According to r2SCAN+U, Ca9Y3Co4O24 [P1] has a valence band edge splitting ΔE$_{v}$ between spin channels of 0.11 eV and a fully spin-polarised energy range at the bottom of the conduction band of 0.74 eV.